First-principles data

| compound | system | functional | remark | result |
|---|---|---|---|---|
| bare TiN(100) | bis(N,N'-diisopropylacetamidinato)manganese adsorbed, 1.78 nm² cell | transition-state theory on rev-vdW-DF2//r2SCAN+rVV10 | not checked against measurements | Arrhenius activation energy Ea,des for desorption of the intact molecule, T = 250 °C 2.03 eV; log10[k_des,mol (s⁻¹)] at 150 °C -0.7; log10[k_des,mol (s⁻¹)] at 250 °C 4.0; log10[k_des,mol (s⁻¹)] at 350 °C 7.1; log10[k_des,mol (s⁻¹)] at 450 °C 9.4 |
| amorphous SiO2 with 4.1 OH/nm² | (cyclopentadienyl)tris(dimethylamido)hafnium adsorbed on a full inhibitor layer of CF3COOH (bound by CF3COOH + OH* → C2O2F3* + H2O; 3.4 per nm²), less one molecule per cell,, 1.45 nm² supercell | transition-state theory on r2SCAN+rVV10 | not checked against measurements; one patch of a glass that a learned potential made; the slab has a lower form; with estimated vibrations | Arrhenius activation energy Ea,des for desorption of the intact molecule, T = 250 °C 0.69 eV; log10 of the attempt frequency for molecular desorption in s⁻¹ at 250 °C 19.1; log10[k_des,mol (s⁻¹)] at 150 °C 10.9; log10[k_des,mol (s⁻¹)] at 250 °C 12.5 |
| amorphous HfO2 with 6.7 OH per nm² | HfCl4 adsorbed on a full inhibitor layer of imidazole (bound by imidazole + OH* → C3H3N2* + H2O; 3.3 per nm²), 1.19 nm² cell | transition-state theory on optB88-vdW//r2SCAN+rVV10 | not checked against measurements; one patch of a glass that a learned potential made; with estimated vibrations | Arrhenius activation energy Ea,des for desorption of the intact molecule, T = 250 °C 2.21 eV; log10[k_des,mol (s⁻¹)] at 150 °C -7.8; log10[k_des,mol (s⁻¹)] at 250 °C -2.8; log10[k_des,mol (s⁻¹)] at 350 °C 0.6 |
| clean W(110) | bis(ethylcyclopentadienyl)ruthenium adsorbed on a full inhibitor layer of aniline (bound by aniline → C6H6N* + ½ H2; 2.7 per nm²), less one molecule per cell,, 1.48 nm² supercell | transition-state theory on r2SCAN+rVV10 | not checked against measurements; with estimated vibrations | Arrhenius activation energy Ea,des for desorption of the intact molecule, T = 250 °C 1.00 eV; log10 of the attempt frequency for molecular desorption in s⁻¹ at 250 °C 18.2; log10[k_des,mol (s⁻¹)] at 150 °C 6.3; log10[k_des,mol (s⁻¹)] at 250 °C 8.6; log10[k_des,mol (s⁻¹)] at 350 °C 10.1 |
| bare Ru(10-10) | HfCl4 adsorbed on a full inhibitor layer of (dimethylamino)trimethylsilane (bound by SiMe3(NMe2) → SiC5H14N* + ½ H2; 2.2 per nm²), less one molecule per cell,, 0.92 nm² cell | transition-state theory on r2SCAN+rVV10 | not checked against measurements; r2SCAN+rVV10's magnetism here may be an artefact; with estimated vibrations | Arrhenius activation energy Ea,des for desorption of the intact molecule, T = 250 °C 3.55 eV; log10 of the attempt frequency for molecular desorption in s⁻¹ at 250 °C 17.9; log10[k_des,mol (s⁻¹)] at 150 °C -24.4; log10[k_des,mol (s⁻¹)] at 250 °C -16.3; log10[k_des,mol (s⁻¹)] at 350 °C -10.8 |